| Crystal | Symmetry | Case | Functional | Remark | Result |
|---|---|---|---|---|---|
| Pca2₁ ZrO2 with 3.12% La on cation sites and 1.56% Cl on anion sites | - | at zero stress, single quasirandom Zr31LaO63Cl supercell without domain walls, tensor axes: 1 long axis, 3 along P (P = 0 in fluorite) | r2SCAN+rVV10 | not checked against measurements | C11 351 GPa; C22 364 GPa; C33 356 GPa; C23 121 GPa; C13 100 GPa; C12 139 GPa |
| o-HfO2 (Pbcn) | - | polar-phase (001) in-plane lattice, ε_∥ = -2%, this phase in its lowest-energy epitaxial orientation | r2SCAN+rVV10 | - | V per cation 36.10 Å3; mean biaxial stress (tension positive) -2.6 GPa |
| HBr/a-InGaZnO4 (coverage 12.0 nm⁻², clean starting surface) | - | simulation cell with a 1.16 nm² cross-section parallel to the surface | r2SCAN+rVV10 | a rebuilt layer, which a real surface needn't reach; from a provisional projection; one patch of a glass that a learned potential made | mean ICOHP of the intact back bonds to Ga, In, Zn before the modification (surface O bonded to 1 H of the added atoms) -5.40 eV; mean ICOHP of the intact back bonds to Ga, In, Zn after the modification (surface O bonded to 1 H of the added atoms) -5.15 eV |
| gaseous Nb(OMe)3 | - | name: trimethoxoniobium | ωB97M-V//ωB97X-D3(BJ) | - | cation relaxation energy (E_relaxed − E_neutral geometry) -0.12 eV |
| isolated neutral C–Re atom pair | - | lowest-energy state found, zero impact parameter, as a function of c.m. collision energy | scalar-relativistic PBE0 | not checked against measurements | distance of closest approach at 300 eV 0.641 Å; distance of closest approach at 1000 eV 0.4406 Å; distance of closest approach at 3000 eV 0.2932 Å |
| amorphous SiO2 with 4.1 OH per nm², carrying the product of O-H* + Mo(NtBu)2(NMe2)2 → O-Mo(NtBu)2(NMe2)* + HNMe2 | - | H2 adsorbed, 1.45 nm² cell | rev-vdW-DF2//r2SCAN+rVV10 | not checked against measurements; one patch of a glass that a learned potential made; the slab has a lower form | molecular adsorption energy (negative if bound) -0.07 eV |
| gaseous WMe | - | name: methyltungsten | binary-encounter-Bethe (BEB) theory on Hartree-Fock orbitals with an ωB97M-V threshold | not checked against measurements; Hartree-Fock's electronic state may differ from DFT's | total EI cross section (8 eV) 0.111 Å²; total EI cross section (10 eV) 0.777 Å²; total EI cross section (12 eV) 1.84 Å²; total EI cross section (15 eV) 3.40 Å²; total EI cross section (20 eV) 5.71 Å²; total EI cross section (30 eV) 8.27 Å² |
| 4H-SiC | P6_3mc | silicon-vacancy-assisted migration of silicon-site bismuth, path: the lowest for long-range travel within one plane, charge -2 | GGA-PBEsol | not checked against measurements | migration barrier E_m 3.68 eV |
| fluorinated wurtzite ZnO(0001), with 5.6 bridging F per nm², after replacing 5.5 O per nm² by 2 F each | - | 1.08 nm² cell | rev-vdW-DF2//r2SCAN+rVV10 | the polar slab has an unscreened field | vacuum potential energy step change from the unmodified surface, relative to the deep-slab potential 0.88 eV |
| the gas-phase abstraction SiHCl3 + Cl → SiCl3 + HCl | - | - | ωB97X-D3(BJ) | - | ΔS‡ (298 K, 1 bar, doublet path, vs. separated reactants) -97.0 J/(mol K); ZPVE term in the enthalpy barrier for the doublet channel with respect to infinitely separated reactants -1.3 kJ/mol |
| bixbyite Y2O3(111) with a bridging hydroxyl coverage of 3.1 OH/nm² | - | reaction OH* + aniline → NHPh* + H2O (surface group's replacement), cell cross-section 1.94 nm² parallel to the surface | r2SCAN+rVV10 | the product isn't quite the equation's | zero-point energy correction to the reaction energy from the separated reactants to the separated products -0.08 eV |
| loss of Cl⁻ from AlCl2(NCO) on gas-phase electron attachment to leave neutral AlCl(NCO) | - | - | r2SCAN-D4//ωB97X-D3(BJ) | not checked against measurements | 0 K thermochemical limit for the reaction 1.36 eV |